Computed values

A neutral oxygen vacancy defect in SrCaCo(PO4)2 (space group P-1, No. 2) (oxygen chemical potential at its upper limit) was studied in r²SCAN+U, where its formation enthalpy equals 4.87 eV.
A neutral oxygen vacancy defect in La15Al16O48 (space group R32, No. 155) (oxygen chemical potential at its upper limit) was studied in r²SCAN, where its formation enthalpy equals 0.14 eV.
Within r²SCAN, a neutral O vacancy in NaTlCu12Al16Th2O48 (space group Fm-3) (O-rich) is found to have a formation enthalpy of 2.45 eV.
Within r²SCAN+rVV10, a neutral oxygen vacancy defect in Mn(NO3)2 (space group Pa-3, No. 205) (oxygen chemical potential at its upper limit) is found to have a formation enthalpy of 1.35 eV.
A neutral hafnium vacancy defect in Lu2Hf2O7 (space group C2/m, No. 12) (hafnium chemical potential at its upper limit) was studied in r²SCAN, where its formation enthalpy equals 14.44 eV.
A neutral cobalt vacancy defect in Mn2Co2NiRhSn2 (space group P-4m2, No. 115) (cobalt chemical potential at its upper limit) was studied in r²SCAN, where its formation enthalpy equals 0.10 eV.
Within r²SCAN, a neutral niobium vacancy defect in KNbO2 (space group P6_3/mmc, No. 194) (niobium chemical potential at its upper limit) is found to have a formation enthalpy of 3.66 eV.
Within r²SCAN, a neutral oxygen vacancy defect in Pb3CuRu4O14 (space group R-3m, No. 166) (oxygen chemical potential at its upper limit) is found to have a formation enthalpy of 0.85 eV.
A neutral K vacancy in KAu6Sb2 (space group P4/mmm) (K-rich) was studied in r²SCAN, where its formation enthalpy equals 2.02 eV.
A neutral vanadium vacancy defect in Gd4VO4Se4 (space group C2/m, No. 12) (vanadium chemical potential at its upper limit) was studied in r²SCAN, where its formation enthalpy equals 6.32 eV.
Within r²SCAN+D4, a neutral sulfur vacancy defect in MoS (space group P6_3/m, No. 176) (sulfur chemical potential at its upper limit) is found to have a formation enthalpy of 2.81 eV.
Within r²SCAN, a neutral selenium vacancy defect in Ba8Bi3AsSe2 (space group C2, No. 5) (selenium chemical potential at its upper limit) is found to have a formation enthalpy of 4.86 eV.
Within r²SCAN, a neutral terbium vacancy defect in Tb3H5Se2 (space group P6_3/mmc, No. 194) (terbium chemical potential at its upper limit) is found to have a formation enthalpy of 6.60 eV.
A neutral scandium vacancy defect in ScAl (space group Pbam, No. 55) (scandium chemical potential at its upper limit) was studied in r²SCAN, where its formation enthalpy equals 1.90 eV.
Within r²SCAN, a neutral oxygen vacancy defect in RbTh2(AsO4)3 (space group C2/c, No. 15) (oxygen chemical potential at its upper limit) is found to have a formation enthalpy of 2.36 eV.
Within r²SCAN, a neutral Se vacancy in NaSr4SnSe2S2 (space group Pmmn) (Se-rich) is found to have a formation enthalpy of 4.94 eV.
A neutral Ni vacancy in TaNiPt2 (space group Pmmn) (Ni-rich) was studied in r²SCAN, where its formation enthalpy equals 0.98 eV.
Within r²SCAN, a neutral nitrogen vacancy defect in Al38VN39 (space group P31m, No. 157) (nitrogen chemical potential at its upper limit) is found to have a formation enthalpy of 4.74 eV.
Within r²SCAN, a neutral Co vacancy in TaCoIr2 (space group P4/mmm) (Co-rich) is found to have a formation enthalpy of 2.35 eV.
A neutral C vacancy in W3ReC4 (space group Fmm2) (C-rich) was studied in r²SCAN, where its formation enthalpy equals 2.68 eV.
A neutral titanium vacancy defect in Ca14Ti13H2O39 (space group Pm, No. 6) (titanium chemical potential at its upper limit) was studied in r²SCAN+U, where its formation enthalpy equals 2.19 eV.
A neutral selenium vacancy defect in La2Pd2Se (space group P-3m1, No. 164) (selenium chemical potential at its upper limit) was studied in r²SCAN, where its formation enthalpy equals 4.63 eV.
A neutral nickel vacancy defect in Ni19FeO20 (space group P-1, No. 2) (nickel chemical potential at its upper limit) was studied in r²SCAN+U, where its formation enthalpy equals 0.74 eV.
A neutral nitrogen vacancy defect in AlNbN2 (space group P6_3/mmc, No. 194) (nitrogen chemical potential at its upper limit) was studied in r²SCAN, where its formation enthalpy equals 4.74 eV.
A neutral oxygen vacancy defect in FeGa(AsO4)2 (space group C2, No. 5) (oxygen chemical potential at its upper limit) was studied in r²SCAN+U, where its formation enthalpy equals 2.86 eV.
A neutral nickel vacancy defect in Ni4Sn3 (space group Pm, No. 6) (nickel chemical potential at its upper limit) was studied in r²SCAN, where its formation enthalpy equals 0.03 eV.
A neutral tungsten vacancy defect in Hf3WMo(PO4)6 (space group R3, No. 146) (tungsten chemical potential at its upper limit) was studied in r²SCAN+U, where its formation enthalpy equals 1.92 eV.
A neutral tellurium vacancy defect in CsY2CuTeSe3 (space group Cmcm, No. 63) (tellurium chemical potential at its upper limit) was studied in r²SCAN+rVV10, where its formation enthalpy equals 4.54 eV.
Within r²SCAN, a neutral sodium vacancy defect in NaBa12Ag6 (space group Im-3, No. 204) (sodium chemical potential at its upper limit) is found to have a formation enthalpy of 0.68 eV.
A neutral Ba vacancy in BaCoIrAs2 (space group P4/nmm) (Ba-rich) was studied in r²SCAN, where its formation enthalpy equals 2.60 eV.
Within r²SCAN, a neutral nitrogen vacancy defect in Sc9Ti3N13 (space group R3, No. 146) (nitrogen chemical potential at its upper limit) is found to have a formation enthalpy of 2.72 eV.
Within r²SCAN, a neutral nitrogen vacancy defect in BaBe2N2 (space group I4/mcm, No. 140) (nitrogen chemical potential at its upper limit) is found to have a formation enthalpy of 3.98 eV.